Calculated properties

1. hydroxylated α-cristobalite SiO₂(101) (single silanols, 4.9 OH/nm²), band of the O-H stretch of weakly hydrogen-bonded OH bonded to Si (the lower in wavenumber of 2 such; one mode per cell) at the reacting site before the step O-H* + RuCp2 → O-Ru(C5H5)* + CpH, 1.6 nm² cell: rev-vdW-DF2 (remark: not checked against measurements) IR intensity per cell with the field normal to the surface 17 km/mol